First-principles data

HSEsol gives Nb5Ag [Cmmm] (-1.5% uniaxial strain along [100]) a density of states N(E) averaged over approximately EF ± 0.2 eV of 0.729 states/eV per atom.
HSE06 gives Mg2Zr2Cd [I4/mmm] a density of states N(E) averaged over approximately EF ± 0.2 eV of 0.705 states/eV per atom.
optB88-vdW gives CoZn₅ [R32] a density of states N(E) averaged over approximately EF ± 0.2 eV of 0.432 states/eV per atom.
PBEsol+SOC gives Heusler MnCo₂Ti [Fm-3m] (on the lattice of MnCo2Sn) a density of states N(E) averaged over approximately EF ± 0.2 eV of 0.512 states/eV per atom, a maximum spin magnetic moment on a single atom of 3.195 μB and a magnitude of the largest atomic orbital magnetic moment of 0.048 μB.